Simulation summary

PBEsol predicts that Vac_Sc^{0} (site 3 of 3) in GaIn2N6Sc3 in Amm2, orthorhombic (24-atom simulation cell) has a mean outward NN displacement Δr around the defect of 0.136 angstrom and a largest host-atom relaxation distance of 0.380 angstrom.
r²SCAN predicts that Vac_Bi^{0} (site 1 of 2) in Bi2GeMnS6 in R3, rhombohedral (30-atom simulation cell) (remark: not the ground state; doubtful: the cells may differ in a second way, such as a distortion that only some of them made, so their differences needn't come from the stated change) has a mean outward NN displacement Δr around the defect of -0.127 angstrom and a largest host-atom relaxation distance of 2.881 angstrom.
r²SCAN predicts that Vac_Cd^{0} in Cd6MgSe8Zn in I-4m2, tetragonal (32-atom simulation cell) has a mean outward NN displacement Δr around the defect of -0.101 angstrom and a largest host-atom relaxation distance of 0.175 angstrom.
r²SCAN gives Vac_Cu^{0} (next to 8 Cu and 4 Pd) in Cu6PdRh in P4/mmm, tetragonal (32-atom simulation cell) a mean outward NN displacement Δr around the defect of -0.018 angstrom and a largest host-atom relaxation distance of 0.076 angstrom.
HSE06 predicts that Vac_O^{0} in CoK2N6NaO12 in Fm-3, cubic (44-atom simulation cell) has a mean outward NN displacement Δr around the defect of -0.153 angstrom and a largest host-atom relaxation distance of 0.305 angstrom.
r²SCAN gives a neutral Zn vacancy (3-fold site) in Zn2GeSiN4 in Pm (32-atom cell) a mean outward NN displacement Δr around the defect of 0.039 angstrom and a largest host-atom relaxation distance of 0.132 angstrom.
r²SCAN gives Vac_Au^{0} in As8Au3Ni in R-3, rhombohedral (24-atom simulation cell) a mean outward NN displacement Δr around the defect of -0.281 angstrom and a largest host-atom relaxation distance of 1.032 angstrom.
r²SCAN gives a neutral Ca vacancy (next to 12 Ca) in Ca3La5 in P4/mmm (32-atom cell) a mean outward NN displacement Δr around the defect of -0.008 angstrom and a largest host-atom relaxation distance of 0.054 angstrom.
r²SCAN predicts that a neutral Cr-on-W antisite in CrTiWN3 in P3m1 (24-atom cell) (remark: doubtful) has a mean outward NN displacement Δr around the defect of -0.030 angstrom and a largest host-atom relaxation distance of 0.109 angstrom.
r²SCAN predicts that Vac_B^{0} in B2BaCo2 in I4/mmm, tetragonal (25-atom simulation cell) has a mean outward NN displacement Δr around the defect of 0.021 angstrom and a largest host-atom relaxation distance of 0.033 angstrom.
r²SCAN gives Ti_Ru^{0} in Cu5RuTi6 in P4mm, tetragonal (48-atom simulation cell) a mean outward NN displacement Δr around the defect of 0.035 angstrom and a largest host-atom relaxation distance of 0.088 angstrom.
r²SCAN gives As_Se^{0} in AsSc2Se in P4/mmm, tetragonal (32-atom simulation cell) a mean outward NN displacement Δr around the defect of -0.055 angstrom and a largest host-atom relaxation distance of 0.060 angstrom.